Simulation summary

[HISS] orthorhombic TaTiMo2 [No. 65]: average volume per atom = 16.2 Å³/atom
[LDA] orthorhombic BaPdGe3 [No. 42]: average volume per atom = 20.6 Å³/atom